Simulation summary

Task: estimate the r2SCAN+rVV10 result for C10H8N6O4Tl2 (space group No. 14).
Answer: energy separation between the two highest valence bands 0.00 eV

Task: estimate the r2SCAN+rVV10 result for C14H18O3 (space group P1).
Answer: energy separation between the two highest valence bands 0.07 eV